{"compound": "SnGe₃S₂TeSe", "space_group": "Cm", "method": "HSE06", "calculated E_g [eV]": 0.3}
{"compound": "wurtzite BP", "space_group": "P6₃mc", "expt.": "BP (phase not stated): band gap = 2.1 eV (approximate value)", "method": "r2SCAN", "calculated E_g [eV]": 1.2}
{"compound": "Ba₃As₂O₈", "space_group": "R3̄m", "method": "HSE06", "calculated E_g [eV]": 6.2}
{"compound": "orthorhombic perovskite MgTiO3", "space_group": "Pnma", "expt.": "MgTiO3 (geikielite, R-3): band gap = 3.7 eV", "method": "GW (G0W0@HSE06)", "calculated E_g [eV]": 4.5}
{"compound": "CoHfGe", "space_group": "Pnma", "system": "+1.2% biaxial strain parallel to (001)", "method": "PBEsol+DMFT", "calculated E_g [eV]": 0.0}
{"compound": "InPSTe2", "space_group": "Imm2", "method": "HSE06", "calculated E_g [eV]": 0.0}
{"compound": "Zn8SeTe7", "space_group": "R3m", "method": "PBEsol+D3", "calculated E_g [eV]": 0.9}
{"compound": "Co₃Mn₂Si", "space_group": "P6₃/mmc", "method": "PBEsol+SOC", "calculated E_g [eV]": 0.0}
{"compound": "Mo₅Nb₂", "space_group": "I4/mmm", "system": "+1.6% strain along [110], no Poisson relaxation", "method": "PBEsol", "calculated E_g [eV]": 0.0}
{"compound": "Ir₂ScHf", "space_group": "Fm3̄m", "method": "OFR2", "calculated E_g [eV]": 0.0}
{"compound": "Ga₂ZrF₈", "space_group": "C2/m", "system": "using the TiGa₂F₈ cell parameters", "method": "HSE06", "calculated E_g [eV]": 5.3}
{"compound": "Pt₂Zr₂TiHfSi₆", "space_group": "Cm", "system": "using the HfTiZr₂Ni₂Si₆ cell parameters", "method": "LDA", "calculated E_g [eV]": 0.0}